Simulation summary

crystal	symmetry	system	observed	theory	calculated widest gap near the Fermi level [eV]	calculated gap between filled and empty levels [eV]
SnGe3Si12	No. 8	neutral Sn_Ge center (site 3 of 3), 48-atom supercell	-	HISS	0.623	0.623
PtS	P42/m	-	PtS (tetragonal, B17, P42/mmc): band gap 0.64 eV (polycrystal, thermal gap, p-type)	DD-r²SCANH	0.836	0.836
sodium lanthanum titanate (NaLaTi2O6)	No. 146	-	-	HSE06	3.809	3.809
Pb4Sn3Se7	No. 12	In_Pb center (site 2 of 2), 1 of 12 replaced	-	HSE06	0.253	0.000